Calculated properties

r2SCAN+rVV10 gives KPdHCl6 [P-1] a per-atom electron population of the occupied K(3p) states of 6.0, an occupied K 3p band center relative to the valence band maximum of -11.72 eV, a per-atom electron population of the occupied Pd(4d) states of 8.3, an occupied Pd 4d band center relative to the valence band maximum of -3.73 eV, a per-atom electron population of the occupied H(1s) states of 0.5 and an occupied H 1s band center relative to the valence band maximum of -6.30 eV.